DFT results

formula, space group, functional, remark, result, expt.
Na2NbO6Ta, R-3, PBE, -, mass per unit volume 5.694 g/cm³; mean distance to the closest neighbouring atom 2.081 Å; unit cell dimension a 5.538 Å; c 13.70 Å; mean bond length between the Na site and its 3 nearest neighbours 2.438 Å, -
cubic rubidium lead tribromide, -, PBEsol, -, mass per unit volume 4.414 g/cm³; mean distance to the closest neighbouring atom 3.168 Å; unit cell dimension a 5.851 Å; mean bond length between the Pb site and its 6 nearest neighbours 2.925 Å, -
AsBiGaP, Pmm2, PBEsol, -, mass per unit volume 5.890 g/cm³; mean distance to the closest neighbouring atom 2.500 Å; unit cell dimension a 4.002 Å; unit-cell edge length b 4.216 Å; c 6.426 Å; mean bond length between the Bi site and its 4 nearest neighbours 2.807 Å, -
IrPt3Si4, Pm, PBEsol, -, mass per unit volume 12.61 g/cm³; mean distance to the closest neighbouring atom 2.410 Å; unit cell dimension a 5.479 Å; unit-cell edge length b 3.593 Å; c 5.954 Å; cell angle beta (conventional cell) 90.33 degrees, -
Al2BaNb2O12Pb3, I4mm, r²SCAN, -, mass per unit volume 7.974 g/cm³; mean distance to the closest neighbouring atom 2.094 Å; unit cell dimension a 5.612 Å; c 15.75 Å; mean bond length between the Pb site and its 12 nearest neighbours 2.807 Å, -
IrCoNiSi6, I4mm, PBE, -, mass per unit volume 6.345 g/cm³; mean distance to the closest neighbouring atom 2.353 Å; unit cell dimension a 3.864 Å; c 16.77 Å; mean bond length between the Ir site and its 8 nearest neighbours 2.465 Å, -
La2O6PbSi, I4/m, PBE, -, mass per unit volume 7.314 g/cm³; mean distance to the closest neighbouring atom 1.999 Å; unit cell dimension a 5.798 Å; c 8.228 Å; mean bond length between the Si site and its 6 nearest neighbours 1.818 Å, -
B2 nickel monoaluminide, -, PBEsol, -, mass per unit volume 6.037 g/cm³; mean distance to the closest neighbouring atom 2.483 Å; unit cell dimension a 2.867 Å; mean bond length between the Ni site and its 8 nearest neighbours 2.483 Å, "density = 5.86 g/cm³, a = 2.887 Å (B2)"
AlB2Sb3, P3m1, PBEsol, -, mass per unit volume 5.419 g/cm³; mean distance to the closest neighbouring atom 2.354 Å; unit cell dimension a 3.855 Å; c 19.71 Å; mean distance between the Sb site and its first-shell neighbors 2.370 Å, -
MnTa, Pmmn, PBE, not the ground state, mass per unit volume 12.44 g/cm³; unit cell dimension a 2.713 Å; unit-cell edge length b 4.573 Å; mean bond length between the Mn site and its 12 nearest neighbours 2.811 Å, -
Al2HfMgO6, I-42m, PBEsol, -, mass per unit volume 6.277 g/cm³; mean distance to the closest neighbouring atom 1.910 Å; unit cell dimension a 5.100 Å; c 7.174 Å; mean bond length between the Mg site and its 20 nearest neighbours 2.791 Å, -
Al4C2Ge, R3m, PBE, -, mass per unit volume 3.325 g/cm³; mean distance to the closest neighbouring atom 2.138 Å; unit cell dimension a 3.230 Å; c 33.92 Å; mean distance between the Ge site and its first-shell neighbors 2.575 Å, -